First-principles data

When a neutral Ga vacancy in CuAu-I ordered InGaAs2 (P-4m2) (32-atom cell, from the pure elements) is calculated with PET-OMat-S (machine-learned potential), the formation energy is 2.90 eV.
We ran DFT (r2SCAN) on a neutral N interstitial in PdCo3Si8 (Cmmm) (24-atom cell, from the pure elements) and found that its formation energy is 1.43 eV.
We ran DFT-PBEsol on a neutral La vacancy in L12 LaSn3 (Pm-3m) (32-atom cell, La-rich) and found that its formation energy is 2.71 eV.
When a neutral Mg-on-Zn antisite defect in orthorhombic MgZnGe2O6 (Pmc21) (40-atom cell, from the pure elements) is calculated with PET-OMat-S (machine-learned potential), the formation energy is -2.79 eV.
We ran r²SCAN+rVV10 on a neutral Ti vacancy (site 2 of 2) in HfTiN2 (P2/m) (24-atom cell, from the pure elements) (remark: doubtful: it includes the strain energy of another functional's geometry) and found that its formation energy is 2.38 eV.
We ran SevenNet-l3i5 (machine-learned potential) on a neutral Si vacancy (site 2 of 2) in tetragonal YSi2TaO8 (I-4m2) (36-atom cell, from the pure elements) and found that its formation energy is 11.39 eV.
When a neutral N vacancy (site 2 of 8) in monoclinic GeSi2N4 (Pm) (28-atom cell, from the pure elements) is calculated with MACE-MPA-0 (machine-learned potential), the formation energy is 3.49 eV.
We ran PBEsol+D3(BJ) on a neutral Si vacancy in GeSiO4 (P21) (24-atom cell, from the pure elements) (remark: doubtful: it includes the strain energy of another functional's geometry) and found that its formation energy is 14.68 eV.